Calculated properties

the tetragonal P42/nmc phase of HfO2 with La (3.12% of cation sites) and Al (3.12% of cation sites), charge-balanced by vacancies on 1.56% of the O sublattice (cell and ions relaxed to zero stress, single Hf30LaAlO63 SQS cell) was studied in r2SCAN (remark: not checked against measurements; the tetragonal cell is distorted, and is tetragonal only on average), where its shortest edge length of the pseudo-cubic unit cell equals 5.085 Å, its intermediate-length cell edge in the pseudocubic setting equals 5.110 Å and its longest pseudocubic lattice parameter equals 5.123 Å.
the reaction TiBr4* → TiBr3* + Br* on Si-terminated C54-TiSi2(111) precovered with 8.8 Br per nm² (lateral cell area: 1.36 nm²) was studied in RPBE//rev-vdW-DF2 (remark: the layer has a lower arrangement that the search missed; the barrier may be too high, as the path starts above the reactants' lowest state; the surface itself rearranges; the layer rearranges into a higher form than its reference, and a lower one may exist; the search may have missed a lower arrangement of the layer; may include a further rebuilding of the surface; the layer is metastable; DFT didn't follow the whole path; it binds differently on the clean surface), where its coverage-induced shift of the transition-state energy from its clean-surface value, both relative to the gas phase equals 3.43 eV.
Cu on Ga's site in beta-Ga2O3 [C2/m] (on the Ga site with 6 O neighbours at a mean 2.00 Å, net spin 2 μB at charge 0 and 1 μB at charge -1) was studied in HSE06 + one-dimensional multiphonon theory (remark: the host also self-traps holes; other routes probably dominate; such values missed their lab check badly, and real capture can be far faster), where its direct multiphonon hole capture cross-section at 300 K, charge state -1 equals 1.8e-17 cm², its direct multiphonon hole capture cross-section at 150 K, charge state -1 equals 1.1e-17 cm², its direct multiphonon hole capture cross-section at 450 K, charge state -1 equals 4.4e-17 cm², its direct multiphonon rate coefficient for hole capture at T = 300 K into the defect with initial charge q = -1 equals 1.1e-10 cm³/s and its thermal activation energy of σp near 300 K, hole capture by the defect in charge state -1 equals 0.04 eV.
the (-112) twin boundary in monoclinic ZrO2 was studied in r2SCAN (remark: not checked against measurements), where its bulk cleavage energy on the grain boundary planes equals 3.01 J m-2.
Within r²SCAN+rVV10, SiMe3F adsorbed on Ru(0001), with a full layer of H in fcc hollows (coverage 0.99 per nm², intact) (remark: not checked against measurements) is found to have an Ead (negative values indicate attraction to the surface) of -0.40 eV.
the cleavage of the W–O bond by aqueous HF2⁻ in the WO2(OH)-OWO2OH cluster model of WO3 (3 additional explicit water molecules, 1 M etchant, pathway in which the metal first binds the incoming group) was studied in r²SCAN-D4/SMD//B3LYP-D4 (remark: this method missed its lab check; rough, as its top isn't a saddle; the metal has fewer neighbors than in many solids, so may react far more easily than its film; the metal may hold too few waters; ωB97M-V's barriers on metals are below measured ones; forms with a further bridge, which can be much lower, were left out), where its overall free-energy barrier ΔG‡ (25 °C, largest climb from the reactants or any earlier minimum) equals 35.0 kJ mol⁻¹ and its log10 of the per-bond transition state theory rate in s⁻¹ at 25 °C in 1 M etchant equals 6.7.
A Zn atom (neighbours O at 1.93, 1.94, 2.00 and 2.05 Å; nearest metal Zn at 2.85 Å; 2.49 Å from the defect) at interstitial H (charge +1; as a hydroxyl; nearest metals Zn at 2.5 Å, Zn at 2.5 Å, Zn at 2.6 Å, Zn at 2.7 Å and Zn at 2.8 Å) in amorphous In-Zn oxide (In:Zn = 1:5) was studied in r2SCAN (remark: such values missed their lab check; a learned potential made the glass; includes a lasting rearrangement of the glass; the sign means little, as η is near 1), where its ⁶⁷Zn C_Q equals 14.4 MHz and its quadrupolar asymmetry equals 0.91.
An O atom (bonded to 2 In, 1 Ga and 1 Zn; 3.72 Å from the defect) at interstitial H (charge -1; as H on metal; nearest metals Zn at 1.6 Å, Zn at 1.8 Å, Ga at 3.0 Å, Zn at 3.4 Å and Zn at 3.4 Å) in amorphous InGaZnO4 cooled from the melt at 3 K/ps was studied in HSE06 on r²SCAN geometries (remark: such values missed their lab check; a learned potential made the glass; usually not the lowest form at this charge; includes a lasting rearrangement of the glass; the sign means little, as η is near 1), where its oxygen-17 quadrupolar coupling C_Q equals 3.31 MHz.
Within PBE0-D3(BJ)//ωB97X-D3(BJ), the gas-phase dissociative ionization e⁻ + Se(SMe)2 → Se(SMe)⁺ + SMe + 2 e⁻ (remark: not checked against measurements) is found to have a thermodynamic threshold (T = 0 K) of 10.64 eV.
gaseous SnEtCl3 was studied in PBE0-D3(BJ), where its central-atom-to-ligand Sn-C distance equals 2.131 Å, its central-atom-to-ligand Sn-Cl distance equals 2.316 Å, its intrinsic atomic orbital charge on the central Sn equals 1.26 e and its Bader charge of the central Sn atom equals 1.90 e.
Within transition-state theory with Eckart tunneling on ωB97M-V//ωB97X-D3(BJ), the gas-phase ligand exchange Rh(acac)(cod) + AlH3 → RhH(cod) + AlH2(acac) (acac: acetylacetonate, cod: 1,5-cyclooctadiene) (remark: not checked against measurements; in ωB97M-V at 300 °C it's limited by collisions, so only an upper bound; a lower saddle may exist; overstated, as the saddle lies below the reactants; the pair may be trapped as a complex) is found to have a log10 of the fraction of collisions leading to reaction at 100 °C (high-pressure limit) of 0.0, a log10 of the fraction of collisions leading to reaction at 200 °C (high-pressure limit) of 0.0, a log10 of the fraction of collisions leading to reaction at 300 °C (high-pressure limit) of 0.0 and a log10 of the fraction of collisions leading to reaction at 400 °C (high-pressure limit) of 0.0.
the gas-phase reaction BBr3(SMe2) → BBr3 + Me2S was studied in ωB97M(2)//PBE0-D3(BJ) (remark: this method missed its lab check), where its bond strength as the dissociation enthalpy at T = 298 K equals 82.8 kJ mol⁻¹.
an Au(111) substrate with a pseudomorphic Ni coating was studied in r²SCAN+rVV10 (remark: this method missed its lab check on wetting; the program warned about an electronic state), where its per-atom energy of deposited monolayer 1 relative to the unstrained bulk metal (negative if the film wets the substrate) equals 1.01 eV, its energy change per atom on transferring metal from its unstrained bulk to monolayer 2 equals 0.32 eV, its areal energy cost of depositing the first monolayer from the bulk metal (negative if favorable) equals 2.22 J m-2, its −E_ads per atom for the first monolayer, relative to free atoms (positive = bound) equals 3.84 eV and its energy per atom for the first ML to go subsurface, under the outermost substrate layer equals -0.64 eV.
Within transition-state theory with Eckart tunneling on PBE0-D3(BJ)//ωB97X-D3(BJ), the gas-phase conversion of Al(C2H5)3 to Al(C2H5)2I via protonolysis by HI with release of C2H6 (remark: the same calculation in ωB97M-V missed its lab check on rates; overstated, as the saddle lies below the reactants) is found to have a log₁₀ of the rate coefficient in cm³ molecule⁻¹ s⁻¹ at 100 °C in the high-pressure limit of -11.3, a log₁₀ of the rate coefficient in cm³ molecule⁻¹ s⁻¹ at 200 °C in the high-pressure limit of -11.7, a log₁₀ of the rate coefficient in cm³ molecule⁻¹ s⁻¹ at 300 °C in the high-pressure limit of -12.0 and a log₁₀ of the rate coefficient in cm³ molecule⁻¹ s⁻¹ at 400 °C in the high-pressure limit of -12.2.
the dechlorination step TiCpCl3* + AlH3* → TiCpCl2* + AlH3Cl* on the Al termination of Al3Ti(110) was studied in harmonic transition-state theory on optB88-vdW//rev-vdW-DF2 (remark: the same calculation in rev-vdW-DF2 missed its lab check on barriers; only an estimate, as no saddle converged), where its log10 of the forward rate coefficient in s⁻¹ per surface site at 200 °C, for unit coverages of the reactants equals 6.7, its log10 of the forward rate coefficient in s⁻¹ per surface site at 300 °C, for unit coverages of the reactants equals 7.7, its log10 of the forward rate coefficient in s⁻¹ per surface site at 400 °C, for unit coverages of the reactants equals 8.4 and its log10 of the site-normalized backward rate constant in s⁻¹ at unit coverages, 300 °C equals 0.9.
The band of the Si-H stretch of SiH bonded to three Si (4 modes per cell) at the reacting site before the step Si-H* + SiCl4 → Si-SiCl3* + HCl on Si(100)-(2×1), with one H on each dimer atom (1.2 nm² cell) was studied in rev-vdW-DF2, where its intensity-weighted ⟨ν̃_harm⟩ equals 2082 cm^-1.
Within HSE06 ΔSCF on r²SCAN geometries, an O atom (of a hydroxyl; neighbours Zn at 1.91 Å (which has 4 O), Zn at 1.97 Å (4 O), Zn at 2.12 Å (5 O); H at 1.007 Å; 1.01 Å from the defect) at interstitial H (charge -1; as a hydroxyl; nearest metals Zn at 2.5 Å, Zn at 2.6 Å, Zn at 2.6 Å, In at 2.9 Å and In at 2.9 Å) in amorphous In-Ga-Zn oxide (In:Ga:Zn = 5:1:3) (remark: a learned potential made the glass; metals trap two of the electrons, and in HSE06 such forms are almost never as stable as charge +1; includes a lasting rearrangement of the glass; without the cell's charged background, about 0.2 eV higher per unit of positive charge) is found to have a ΔBE(O 1s) relative to the O mean in the defect-free film of 0.90 eV.
The reaction Si-C + H2O → Si-OH + H-C of one molecule with one Si-C bond in H-containing amorphous SiOCN (11 at.% H, simulated as Si40O40N18C10H14) (lowest-lying among such bonds considered) was studied in rev-vdW-DF2 on r²SCAN+rVV10 geometries (remark: the same calculation in r2SCAN+rVV10 missed its lab check on reaction energies; the glass is a bond-switching model), where its reaction energy relative to the gas-phase molecule and the pristine glass (negative = exothermic) equals -2.58 eV.
NH3* → NH2* + H* on Al/Rh-terminated RhAl(110) was studied in harmonic transition-state theory on optB88-vdW//rev-vdW-DF2 (remark: the same calculation in rev-vdW-DF2 missed its lab check on barriers), where its log10 k_fwd (s⁻¹) at 200 °C equals 3.1, its log10 k_fwd (s⁻¹) at 300 °C equals 4.8, its log10 k_fwd (s⁻¹) at 400 °C equals 5.9, its log10 of the site-normalized backward rate constant in s⁻¹ at unit coverages, 300 °C equals 3.4 and its log10 of the reactive sticking coefficient at 300 °C equals -3.8.
Within B2GP-PLYP-D3(BJ)//ωB97X-D3(BJ), the formation of the Ti(OH)⁺/Cl⁻ ion pair in electron collisions with free TiCl(OH) molecules (remark: not checked against measurements) is found to have a thermodynamic threshold (T = 0 K) of 8.18 eV.
Within r²SCAN+rVV10, Gd-doped monoclinic HfO2 (P21/c) with Gd on 6.25% of cation sites and charge-compensating vacancies on 1.56% of O sites (coherent with the (001) plane of the polar phase at -2% biaxial strain, in its own most stable orientation, one SQS supercell (Hf30Gd2O63)) (remark: not checked against measurements) is found to have a ⟨ε^S⟩, static relative permittivity of 16.4, a zero-frequency out-of-plane permittivity, strain-clamped, with the long axis along the film normal and an in-plane twofold axis of 14.5, a direction-averaged optical permittivity of 4.56, a smallest principal component of the clamped static dielectric tensor of 14.1, an ε2^S (static, ε1^S ≤ ε2^S ≤ ε3^S, principal values) of 17.2 and a highest principal component of the static clamped-strain permittivity of 17.9.
the gas-phase dissociation TaF(OH)⁻ → TaF + OH⁻ was studied in ωB97M-V//ωB97X-D3(BJ) (remark: not checked against measurements; a ground state's spin is unsure), where its dissociation energy D_0 equals 4.73 eV.
Within r2SCAN, an O atom (bonded to 2 In and 1 Ga; 2.60 Å from the defect) at an O vacancy (charge 0; the missing O was bonded to 2 In, 1 Ga and 1 Zn; nearest metals In at 1.5 Å, In at 1.7 Å, Ga at 2.3 Å, Zn at 2.9 Å and Ga at 3.4 Å) in amorphous multicomponent oxide with In, Ga and Zn cations in a mole ratio of 3:1:2 (remark: such values missed their lab check; a learned potential made the glass; includes a lasting rearrangement of the glass) is found to have an oxygen-17 quadrupolar coupling C_Q of 5.00 MHz and a quadrupolar asymmetry of 0.47.
one K atom on free-standing nanoporous graphene with a F-terminated one-ring pore (6 C atoms removed, 6 rim atoms each bonded to one F) (at the energy maximum along the penetration reaction coordinate) was studied in r²SCAN+rVV10, where its energy penalty for distorting the sheet equals 1.98 eV.
A C-for-O substitution in hafnium(IV) oxide (HfO2) [Pca21] (charge +3, spin 1/2, on the O site with 4 Hf at a mean 2.18 Å, about C1 symmetry, nucleus: Hf with 6 O at 2.02 to 2.32 Å and 1 C at 2.25 Å, 2.25 Å from the atom with the most spin) was studied in HSE06 (remark: the electron may be partly the host's own), where its site spin magnetisation (Voronoi-cell integration) equals 0.074 electrons, its integrated s spin density inside the atomic PAW sphere equals 0.002 electrons, its integrated p spin density inside the atomic PAW sphere equals 0.006 electrons and its d-projected spin magnetization within the atom's PAW sphere equals 0.064 electrons.
Within RPBE//rev-vdW-DF2, HCl* dissociation to Cl* and H* on Ru/Si-terminated RuSi(110) (CsCl structure) (remark: the reactant is unbound in this method, so this means little) is found to have a transition-state energy relative to the adsorbed reactant of 0.15 eV.
Within r²SCAN+rVV10, perovskite (SrTiO3)_4 containing 1 Ti-site Zn and 2 Sr-site La (lowest in energy of the arrangements tried, cell shape and volume relaxed, space group P1) (remark: not checked against measurements) is found to have a CN_eff(La) of 9, a maximum La displacement from the ideal position of 0.19 Å, a mean bond distance around Ti of 1.947 Å, a minimum Ti bond distance d_min of 1.852 Å, a CN_eff(Ti) of 5.8 and a maximum Ti displacement from the ideal position of 0.10 Å.
Bis(ethylcyclopentadienyl)ruthenium adsorbed on a full inhibitor layer of butyl(dimethylamino)dimethylsilane (bound by SiMe2(nBu)(NMe2) + H* → SiC6H15* + C2H7N; 0.7 per nm²) on SiOCH, modeled as methylated amorphous SiO2 with 2.8 Si-CH3 and 1.4 OH per nm² (slab cell with a surface area of 1.45 nm²) was studied in r²SCAN+rVV10 (remark: not checked against measurements; one patch of a glass that a learned potential made; the slab may have a lower form), where its molecular adsorption energy (negative if bound) equals -0.70 eV.
the gas-phase dissociative ionization e⁻ + SnMe2(NH2) → SnMe2 + NH2⁺ + 2 e⁻ was studied in ωB97M-V//ωB97X-D3(BJ) (remark: not checked against measurements), where its thermodynamic threshold (T = 0 K) equals 13.21 eV.
Within PBEsol + Boltzmann transport with a constant relaxation time, SrNi2As2 [I4/mmm] (r2SCAN lattice parameters and atomic positions) (remark: the same calculation in r2SCAN missed its lab check on Hall coefficients for a constant mean free path; so anisotropic that a polycrystal's value can lie far from the mean) is found to have an ordinary RH (B ∥ a, B → 0, 295 K) of 1.18 ×10⁻¹⁰ m³/C, a low-field ordinary Hall coeff. (295 K, B ∥ c, n-type negative) of -1.08 ×10⁻¹⁰ m³/C and a low-field ordinary Hall constant at 295 K, averaged over field directions (positive if hole-like) of 0.423 ×10⁻¹⁰ m³/C.
the decomposition of adsorbed SiI2N(C(CH3)(NCH(CH3)2))(CH(CH3)2) to adsorbed SiIN(C(CH3)(NCH(CH3)2))(CH(CH3)2) and an adsorbed iodine atom on the Co/Si-terminated (100) surface of CoSi was studied in rev-vdW-DF2 (remark: this method missed its lab check; close to its periodic image, so may depend on the cell's size; no saddle, as the path falls straight to the products), where its peak energy of the proposed reaction pathway with respect to the adsorbed reactant equals 0.08 eV.
Within rev-vdW-DF2, *CH2CHCC → *CHCHCC + *H over Cu(111) is found to have a dTS(C-H), breaking bond of 1.76 Å, a TS imaginary mode frequency with a frozen slab (absolute value) of 1024 cm^-1, a q_ads(TS), net Bader charge of -0.92 e and a ZPE correction to the forward barrier of -0.19 eV.